Simulation summary

Formula & Space group & Functional & Onset of direct absorption at 1 per μm [eV] & Theoretical onset above band gap [eV] & Onset of direct absorption at 10 per μm [eV] & Direct absorption at 589 nm [per μm] & Efficiency of an ideal solar cell 0.5 μm thick by direct absorption [%] \\
\hline
orthorhombic C2H9GeNO & Pnma & r2SCAN+rVV10 shifted to the HSE06 gap & 5.40 & 0.47 & 6.39 & 0.00 & 0.0 \\
triclinic Al(C4O4)(OH)·3H2O & P-1 & r2SCAN+rVV10 shifted to the HSE06 gap & 4.48 & 0.03 & 4.55 & 0.00 & 0.0 \\
Rb2Zr(AsO4)2 & P-3 & r2SCAN shifted to the HSE06 gap & 6.25 & 0.13 & 6.68 & 0.00 & 0.0 \\
rhombohedral CsNaPb2Cl6 & R3 & r2SCAN shifted to the HSE06 gap + spin-orbit coupling & 2.77 & 0.07 & 3.60 & 0.00 & 6.9 \\
monoclinic KThReN4 & P2_1/m & r2SCAN shifted to the HSE06 gap & 3.62 & 0.16 & 3.72 & 0.00 & 0.8 \\
monoclinic K3InCl6 & P2_1/c & r2SCAN+rVV10 shifted to the HSE06 gap & 5.31 & 0.29 & 5.69 & 0.00 & 0.0 \\
triclinic Sc2Se5O13 & P-1 & r2SCAN+rVV10 shifted to the HSE06 gap & 4.55 & 0.05 & 5.16 & 0.00 & 0.0 \\
monoclinic K3Ag(SCN)4 & P2_1/c & r2SCAN shifted to the HSE06 gap & 4.97 & 0.13 & 5.10 & 0.00 & 0.0 \\